DFT results

At the r2SCAN+rVV10 level, one CO2 molecule in densified a-SiO$_{2}$ (at one cell's lowest site, centred 2.66 Å from the nearest atom of the undisturbed glass, closest contact C to O 2.73 Å, at rest) (remark: the glass is a bond-switching model) shows a guest harm. vib. freq. (7th highest, glass fixed) of 110 cm⁻¹, a guest harm. vib. freq. (8th highest, glass fixed) of 100 cm⁻¹ and a guest harm. vib. freq. (9th highest, glass fixed) of 70 cm⁻¹.